First-principles data

We ran LAK on r2SCAN geometries on an In atom (bonded to 6 O at 2.10 to 2.64 Å) in amorphous oxide of In and Zn in the atomic ratio 2:1 (defect-free, melt-quenched sample 4) (remark: such values missed their lab check, which had only other elements; a learned potential made the glass) and found that its quadrupole coupling constant C_Q of ¹¹⁵In is 134 MHz.
We ran DD-r2SCAN on the (H_i–W_Hf) defect complex in baddeleyite-type HfO2 (spin magnetic moments of 1 and 0 μB in charge states -2 and -3, respectively) and found that its mass-weighted displacement ΔQ between charge states -2 and -3 is 2.50 amu^½ Å and its largest single-atom relaxation between charge states -2 and -3 is 0.20 Å.
When a ferroelectric Pca2_1 ZrO2(001) film sandwiched between Ti-terminated TiN(111) electrodes under short-circuit conditions (8 cation planes thick, rock-salt TiN strained to fit the film, abrupt single-domain model, polarization counted from cubic fluorite, with 1/2 F added for each outermost cation at its top interface) is calculated with spin-polarized r2SCAN+rVV10 on geometries relaxed without spin (remark: not checked against measurements), the ΔE (P_up state minus P_down state) is -0.17 J/m^2.
We ran DFT-PBEsol on wurtzite Al0.75Sc0.25N with O on 6.25% of the anion sites and compensating vacancies on 2.08% of the cation sites ((0001) film at +2% biaxial strain, one quasi-random Al35Sc12N45O3 cell, uniform polarization reversal through the layered hexagonal structure) (remark: not checked against measurements) and found that its switching barrier E_b is 125.8 meV per formula unit and its end-point energy difference of the switching path (final minus initial) at fixed dopant arrangement is 8.3 meV per formula unit.
We ran HSE06 ΔSCF on r2SCAN+rVV10 geometries on a Cl atom (in ClF2; bonded to 2 F, and to O of the surface) of reacted ClF3 (split into ClF2 (on O and Zn) and F (on Zn)) on (0001) face of wurtzite-structure ZnO after hydroxylation, carrying 5.6 OH bridges per nm² (areal coverage of 0.92 per square nanometer) (remark: its lab check passed, but had no case like this; the slab has an unscreened polarization field; the slab's own field lowers the top's lines by roughly 0.2 eV against the substrate's; other products may be lower; less sure, as electrons probably drifted into a level that the hole pulls down) and found that its binding energy E_b of the chlorine 2p3/2 level with respect to the vacuum level of the surface without adsorbates (calibrated to one measured line) is 207.25 eV.
We ran DD-RSH-CAM on Sc on B's site in Al7BN8 (Cm) (an ordered alloy) (remark: this charge state isn't settled) and found that its d_NN(Sc–N) at q = 0 is 2.06 Å, its distance of the Sc atom from the lattice site, charge 0 is 0.17 Å, its d_NN(Sc–N) at q = -2 is 2.05 Å, its distance of the Sc atom from the lattice site, charge -2 is 0.16 Å, its d_NN(Sc–N) at q = -4 is 2.04 Å and its distance of the Sc atom from the lattice site, charge -4 is 0.15 Å.
When the decomposition of Co(CO)3(NO)* to Co(CO)2(NO)* + CO* on C2H5-covered Al/Co-terminated CoAl(110) at 3.3 C2H5/nm² (cell cross-section 0.91 nm^2) is calculated with rev-vdW-DF2 (remark: the saddle has no imaginary mode on a rigid slab; further bonds break past the saddle), the breaking Co-C bond distance at the TS is 2.33 Å, the net Bader charge on the adsorbate in the activated complex is -2.23 e and the ZPE correction to E_a,fwd is -0.01 eV.
We ran r2SCAN+rVV10 on a surface Ta atom (bonded to H and 10 Ta; level with the adsorbate-free surface's top heavy atom; one of 2 alike) beside reacted OH (split into O (on Ta) and H (on Ta)) on clean Ta(110) (areal coverage of 0.81 per square nanometer) (remark: other products may be lower) and found that its interatomic distance between bonded Ta and H atoms is 2.04 Å, its Ta-Ta bond length (min) is 2.77 Å and its maximum Ta–Ta bond length is 3.33 Å.